DFT results

r2SCAN run on TaRhB3 (Cmcm) finished: mean Bader charge on tantalum atoms = 1.61 e, mean Bader charge on rhodium atoms = -0.09 e, mean Bader charge on boron atoms = -0.51 e
r²SCAN+rVV10 run on FeSe2F2 (Cmmm) finished: maximum ρλ over the transport axes = 79.4 ×10⁻¹⁶ Ω m²